Calculated properties

DFT-r2SCAN predicts that Pb2Cd3ZnSr2Si2 (C2) has a density of states within about 0.2 eV of the Fermi level of 0.387 states/eV per atom.
MACE-MPA-0 (machine-learned potential) predicts that Ni2MnGd2 (Immm) (remark: doubtful: it relaxed to a cell whose proportions differ from the given one's by over 8%) has a shear modulus (Hill average) of 23.52 GPa, a Young's modulus (Hill average) of 63.40 GPa, a Poisson's ratio (Hill average) of 0.348, a longitudinal speed of sound in a polycrystal of 3.460 km/s, a transverse speed of sound in a polycrystal of 1.672 km/s and an elastic Debye temperature of 208.9 K.
In the lab, SrHfO3 (cubic perovskite, Pm-3m) shows a band gap of 6.1 eV. DFT-HSE06 predicts that strontium hafnate (R-3c) has a theoretical band gap of 5.72 eV.
r2SCAN+SOC predicts that C49-titanium disilicide has a density of states within about 0.2 eV of the Fermi level of 0.248 states/eV per atom.
DFT-PBEsol gives CuAuZn4 (P4/mmm) a resistivity times mean free path, ρλ (along c) of 14.31 10⁻¹⁶ Ω m².
PET-MAD-S 1.6 (machine-learned potential) predicts that CaHN (Pnma) has a volume of 11.3 Å³/atom.
DFT-HSE06 predicts that AgInSn (P42/mmc) (remark: without LO-TO splitting) has a highest zone-center phonon frequency of 146 cm-1.
MACE-MPA-0 (machine-learned potential) predicts that YCd2PO6 (R-3) (remark: without LO-TO splitting) has a highest zone-center phonon frequency of 733 cm-1.
As measured, unstrained As (amorphous) has a band gap of 1.18 eV (300 K). HSE06+D3(BJ) predicts that gray arsenic (R-3m) (-1% uniaxial strain along [11-20]) has a theoretical band gap of 0.00 eV.
PET-OMat-S (machine-learned potential) gives Ti4AuCu (P4/mmm) a formation energy of -0.25 eV/atom.
HSEsol gives Sc2N (R-3m) (remark: without LO-TO splitting) a highest zone-center phonon frequency of 497 cm-1.
DFT-r2SCAN predicts that PtK2SeS (C2/c) has a static dielectric constant of 9.0.
DFT (LDA) gives SnCa2Se2S (Imm2) (+0.75% biaxial strain in the (001) plane) a theoretical band gap of 1.31 eV.
PBEsol+DMFT predicts that ScTiNO2 (I212121) has a largest lasting moment of a d shell in the paramagnet of 0.049 μB and a largest instantaneous moment of a d shell of 1.248 μB.
WC gives SnCdK2S3Se (Cm) (remark: doubtful) a hole mass (harmonic mean over directions) of 1.524 m_e.
DFT-r2SCAN gives SnSi2Ge2 (Cm) (at 1.5 GPa) a lowest optical phonon at the zone centre (negative if imaginary) of 59.80 cm⁻¹.
DFT-r2SCAN gives VFeCoSi (F-43m) (on the lattice of VFeCoGa) a lowest optical phonon at the zone centre (negative if imaginary) of 214.5 cm⁻¹.
GW (G0W0@PBEsol) gives Ba2Nb2O7 (C2/m) (-1.5% uniaxial strain along [010]) a theoretical band gap of 5.74 eV.
PET-OMat-S (machine-learned potential) predicts that Co2KAs2 (I4/mmm) (remark: without LO-TO splitting) has a highest zone-center phonon frequency of 303 cm-1.
vdW-DF-cx gives Nb3WO8 (Pm-3m) (+1.6% uniaxial strain along [111]) a volume of 10.3 Å³/atom.
DFT-r2SCAN predicts that Ga3Al3Co2Ti4 (I4/mmm) has a density of states within about 0.4 eV of the Fermi level of 0.624 states/eV per atom, a spin polarisation near the Fermi level of -4.58 %, a highest zone-centre vibration of the computed cell of 346.9 cm⁻¹, a largest spin moment on one atom of 0.705 μB and an energy of mixing from Ti2CoAl3 and Ti2CoGa3 in the P4/mmm structure of -6.990 meV/atom.
DFT-PBEsol predicts that Cu2ScLuO2Se2 (P4mm) has a volume of 14.9 Å³/atom.
PET-MAD-S 1.6 (machine-learned potential) gives SrNa6F8 (R-3) a shear modulus (Hill average) of 14.57 GPa, a Young's modulus (Hill average) of 39.71 GPa, an elastic constant C11 of 83.82 GPa, an elastic constant C12 of 44.03 GPa, an elastic constant C13 of 29.77 GPa and an elastic constant C33 of 66.06 GPa.
DFT-HSE06 predicts that Bi2Ca3Ba2O2 (P-4m2) has a volume of 28.6 Å³/atom.
DFT-HSE06 gives Al3InP2Sb2 (R3m) (remark: without LO-TO splitting) a highest zone-center phonon frequency of 436 cm-1.
rVV10 predicts that Ti2ZrS2Se4 (C2) has a formation energy of -1.27 eV/atom.
DFT-r2SCAN predicts that HfCo2Si2 (I4/mmm) (+0.75% biaxial strain in the (100) plane) has a lattice constant c of 9.626 Å, a density of 8.879 g/cm³, a mean distance to the nearest neighbour of 2.350 Å, a shortest distance from Co to its first shell of neighbours of 2.220 Å, a longest distance from Co to its first shell of neighbours of 2.230 Å and a strain normal to the (100) plane of -0.581 %.
PET-OMat-S (machine-learned potential) predicts that ZrGe (Cmcm) (remark: without LO-TO splitting) has a highest zone-center phonon frequency of 244 cm-1.
DFT-HSE06 predicts that Zr4C3N (P4/mmm) has a theoretical band gap of 0.00 eV.
Measurements on Ru (P63/mmc) find a Young's modulus of 414 GPa (annealed). Measurements on Ru (hcp, P63/mmc) find a shear modulus of 173 GPa (298 K, annealed) and a Poisson's ratio of 0.25. DFT-r2SCAN gives Ru (Fm-3m) a density of states within about 0.2 eV of the Fermi level of 1.025 states/eV per atom, a mean Fermi velocity of 7.162 10⁵ m/s, a shear modulus (Hill average) of 193.0 GPa, a Young's modulus (Hill average) of 485.4 GPa, an energy relative to the hcp structure of 121.1 meV/atom and a Poisson's ratio (Hill average) of 0.258.
PET-OMat-S (machine-learned potential) gives InSc7N8 (Cmmm) a volume of 11.7 Å³/atom.
DFT-PBEsol gives SnAgLa (P63mc) a lowest optical phonon at the zone centre (negative if imaginary) of 71.27 cm⁻¹.